With TASK, we obtain for triclinic H₃Se₂ (P1) (at 4 GPa) a CBM effective mass of 0.33 m_0.
With r2SCAN meta-GGA, we obtain for rhombohedral Al₈As₃Sb₅ (R3m) (at 4 GPa) a CBM effective mass of 0.36 m_0.
With r²SCAN+D3(BJ), we obtain for beta-TeO2 (Pbca) (at 2 GPa) a CBM effective mass of 0.59 m_0.
With DFT (PBEsol), we obtain for trigonal PbBeZn₂Se₄ (P3m1) (remark: doubtful: the gap is so narrow that the bands may be inverted) a CBM effective mass of 0.86 m_0.
With DFT-LDA, we obtain for monoclinic Li₈WSe₃O₁₆ (P2) a CBM effective mass of 1.05 m_0.
Calculations on tetragonal Ca₂Sr₂SiGe (P-4m2) with HSE06 hybrid DFT (remark: doubtful) yield a CBM effective mass of 0.45 m_0.
Calculations on monoclinic Mg₃SnSi₂O₈ (C2/m) ((100) biaxial strain, ε = +1%) with r2SCAN meta-GGA yield a CBM effective mass of 2.31 m_0.
Calculations on monoclinic Pb₃MoO₆ (C2/m) with r2SCAN meta-GGA yield a CBM effective mass of 0.70 m_0.
Calculations on trigonal CsCdBiBr₆ (P312) with WC (remark: doubtful: it relaxed to a cell whose proportions differ from the given one's by over 8%) yield a CBM effective mass of 0.81 m_0.
With r²SCAN+D3(BJ), we obtain for monoclinic C₇H₇NO₂Se₄ (P2₁/c) (lattice fixed to that of C₇H₇NO₂S₄) a CBM effective mass of 2.10 m_0.
With SOGGA11, we obtain for monoclinic C₄H₄O₂ (P2₁) (at 0.5 GPa) a CBM effective mass of 2.39 m_0.
With r2SCAN meta-GGA, we obtain for trigonal Ga₃AlPAs₃ (P3m1) (+2% biaxial (10-10) strain at constant perpendicular cell length) a CBM effective mass of 0.08 m_0.
Calculations on MgHg2Zn2Te5 (C2221) with r2SCAN meta-GGA yield a CBM effective mass of 0.08 m_0.
With GLLB-SC, we obtain for triclinic Ga₂TeSe₂ (P1) ((001) biaxial strain, ε = +2.4%) a CBM effective mass of 0.19 m_0.
Calculations on orthorhombic Rb₃AuGe₄ (Pmmn) with r2SCAN meta-GGA yield a CBM effective mass of 0.58 m_0.
With TASK, we obtain for monoclinic InGaAl₈As₄P₆ (Pm) ((001) biaxial strain, ε = +0.75%) (remark: doubtful) a CBM effective mass of 0.33 m_0.
Calculations on hexagonal CsAs₄N₃O₆ (P6/mmm) ([1-100], [11-20] shear strain component = +5.4%) with r2SCAN meta-GGA yield a CBM effective mass of 0.46 m_0.
With LAK, we obtain for trigonal In₂AlP₂As (P3m1) ((0001) biaxial strain, ε = +1.6%) a CBM effective mass of 0.13 m_0.
With rVV10, we obtain for C3H5ClN2O (P21/c) a CBM effective mass of 2.08 m_0.
With HSE06 hybrid DFT, we obtain for rhombohedral Cu₃NbSeTe₃ (R3m) a CBM effective mass of 0.98 m_0.
With rev-vdW-DF2, we obtain for CuC2N3 (Cmcm) (-1% uniaxial strain along [001]) a CBM effective mass of 0.39 m_0.
With r2SCAN meta-GGA, we obtain for rhombohedral Al₇P₄Sb₃ (R3m) a CBM effective mass of 0.37 m_0.
With GLLB-SC, we obtain for tetragonal Pb₂Mg₂SSe₃ (P4mm) ((110) biaxial strain, ε = +3%) (remark: doubtful) a CBM effective mass of 0.43 m_0.
With r2SCAN meta-GGA, we obtain for Rb2GeClBr5 (I4mm) (on the lattice of Cs2GeClBr5) a CBM effective mass of 0.48 m_0.
With rVV10, we obtain for orthorhombic carbon ditelluride (Pbcn) (at 0.5 GPa) a CBM effective mass of 0.53 m_0.
Calculations on monoclinic AgZnGaS₃ (Cm) ((001) biaxial strain, ε = +1%) with HLE17 yield a CBM effective mass of 0.25 m_0.
With DFT-LDA, we obtain for monoclinic Al₃GaO₄ (C2) ((001) biaxial strain, ε = +2%) (remark: doubtful) a CBM effective mass of 0.94 m_0.
With r²SCAN+D4, we obtain for C3H6N8 (P-1) (-1% biaxial strain in the (001) plane) (remark: doubtful) a CBM effective mass of 4.04 m_0.
Calculations on Pb5SSe3Te (R3m) with r2SCAN meta-GGA (remark: doubtful) yield a CBM effective mass of 0.15 m_0.
With HISS, we obtain for tetragonal Rb₃MnCl₅ (I4/mcm) a CBM effective mass of 0.42 m_0.
Calculations on trigonal SrPbH₂O₂ClBr (P3m1) ([11-20] axis strained by +1.6%, remaining dimensions unchanged) with DFT (PBEsol) yield a CBM effective mass of 0.47 m_0.
With r²SCAN+rVV10, we obtain for hexagonal GaAlSe₂ (P-6m2) a CBM effective mass of 0.57 m_0.